Computed values

* Ga2AlP3 (gallium aluminum phosphide) (space group I-4m2), +0.75% biaxial strain in the (001) plane: GFN1-xTB (tight binding) min. optical phonon freq. at Γ (imag. as negative) 87.92 cm^-1
* PbCl2 (lead chloride) (space group Fm-3m): SevenNet-0 (machine-learned potential) Hill shear modulus 9.13 GPa, E_VRH 25.06 GPa, elastic tensor component C11 58.71 GPa, elastic tensor component C12 19.81 GPa, elastic tensor component C44 5.20 GPa, Poisson's ratio (Hill) 0.373; vs measured: PbCl2 (orthorhombic, Pnma): shear modulus = 10.24 GPa (single crystal, 298 K, isotropic Hill average from single-crystal elastic constants, Brillouin scattering), Poisson's ratio = 0.342 (single crystal, 298 K, isotropic Hill average from single-crystal elastic constants, Brillouin scattering)
* Mo2Co21B6 (molybdenum cobalt boride) (space group Fm-3m): GGA-PBE average volume per atom 9.8 Å^3/atom
* Hf3Nb2N5 (space group R-3m): WC mean density of states in a window of roughly ±0.2 eV centred on EF 0.349 states/eV per atom
* In2Ga2AlN5 (space group Imm2), +2% biaxial strain in the (001) plane, other dimensions held: GGA-PBEsol nearest-neighbor distance averaged over all atoms 1.993 Å, shortest Al–neighbor distance in the first coordination shell 1.922 Å, maximum distance from Al to its first-shell neighbors 1.944 Å
* In5GaN6 (indium gallium nitride) (space group P3m1), +3% biaxial strain in the (0001) plane, other dimensions held: PET-OMat-S (machine-learned potential) E(ε) − E(0) 23.73 meV atom⁻¹, mean in-plane stress (negative in compression) 7.645 GPa
* Mg2RuO4 (magnesium ruthenium oxide) (space group Cmce): SCAN (remark: doubtful: it includes the strain energy of another functional's geometry) E_form -1.90 eV atom⁻¹
* TiPtSSe3 (space group P3m1): LDA (remark: doubtful: it includes the strain energy of another functional's geometry) E_form -0.81 eV atom⁻¹
* Mo3ReS8 (space group Imm2), at 1 GPa: PBE+D3(BJ) mean density of states in a window of roughly ±0.4 eV centred on EF 0.242 states/eV per atom
* In2NP (space group R3m), -1% biaxial strain in the (0001) plane: WC E(ε) − E(0) 2.031 meV atom⁻¹, mean in-plane stress (negative in compression) -1.554 GPa
* SnCdO2 (space group Cm): r2SCAN+D3(BJ) (remark: doubtful: it includes the strain energy of another functional's geometry) E_form -1.39 eV atom⁻¹
* Sc4InN5 (scandium indium nitride) (space group C2/m): optB88-vdW (remark: doubtful: it includes the strain energy of another functional's geometry) E_form -1.90 eV atom⁻¹
* Sc4AlN5 (scandium aluminum nitride) (space group Immm), +1.6% biaxial strain in the (010) plane: GGA-PBEsol average volume per atom 10.9 Å^3/atom
* WO2 (tungsten oxide) (space group P4_2/mnm), on the lattice of SnO2: PET-OMAD-S (machine-learned potential) elastic tensor component C44 61.37 GPa, Poisson's ratio (Hill) 0.360, polycrystalline P-wave velocity 5.010 km/s, transverse acoustic velocity vT in polycrystalline form 2.344 km/s, Debye temperature from elastic wave velocities 341.4 K
* GaInAsN (space group Pmm2): PET-OMat-S (machine-learned potential) min. optical phonon freq. at Γ (imag. as negative) 90.40 cm^-1
* C15 YAl2: GGA-PBEsol mean density of states in a window of roughly ±0.2 eV centred on EF 0.618 states/eV per atom